compound  symmetry  case  theory  remark  substitution energy E_sub [eV]
orthorhombic Ca₂TaIr₄Ga₃  C222  substitutional silicon on the gallium site (4-fold site), 1 in 9  MACE-MPA-0 (machine-learned potential)  -  -0.60
hexagonal ZrCo₃Si₂  P6/mmm  substitutional germanium on the silicon site, 1 in 12  DFT-r2SCAN  -  1.00
Y4Pd3Cu  Pmm2  Sc substituting for Y (next to 7 Pd), 1 in 16  DFT-HSE06  -  0.24
orthorhombic AuAg₂  Fddd  substitutional cadmium on the silver site (next to 8 Ag and 4 Au), 1 in 16  r2SCAN-L  doubtful: it includes the strain energy of another functional's geometry  -0.28
cubic VMo₃  Fm-3m  substitutional chromium on the vanadium site, 1 in 8  DFT-HSE06  -  1.73
Mg3ZnO4  P-43m  N substituting for O, 1 in 16  DFT-r2SCAN  -  5.98
BiO2  Pnna  Ge substituting for Bi (site 1 of 2), 1 in 16  r2SCAN+D3(BJ)-ATM  -  0.89
fergusonite lanthanum niobate  C2/c  substitutional yttrium on the lanthanum site, 1 in 4  PET-OMat-S+D3(BJ) (machine-learned potential)  -  0.00
double perovskite strontium nickel tungstate  I4/m  substitutional zinc on the nickel site, 1 in 4  optB88-vdW  doubtful: it includes the strain energy of another functional's geometry  -1.70
Y8GeP3Te4  R-3m  I substituting for Te (site 1 of 2), 1 in 8  DFT-HSE06  -  1.20
orthorhombic MgP₂  Pna2₁  substitutional selenium on the phosphorus site (site 2 of 2), 1 in 16  vdW-DF2  -  0.66
Y2Rh3Sn5  P21  Al substituting for Sn (site 5 of 5), 1 in 20  DFT (LDA)  doubtful: it includes the strain energy of another functional's geometry  0.11
Ga8P2As5Sb  Pm  Si substituting for Ga (site 5 of 8), 1 in 16  r2SCAN+rVV10+SOC  doubtful: it includes the strain energy of another functional's geometry  1.46
monoclinic In₅GaAs₅Sb  Cm  substitutional sulfur on the arsenic site (site 1 of 5), 1 in 15  r2SCAN+SOC  doubtful: it includes the strain energy of another functional's geometry  -0.04
tetragonal La₂AuIn₈  P4/mmm  substitutional gadolinium on the lanthanum site, 1 in 8  MACE-MPA-0 (machine-learned potential)  -  0.37
Ag3AsO4  R3c  S substituting for O (1-fold site), 1 in 16  DFT-PBEsol  -  0.87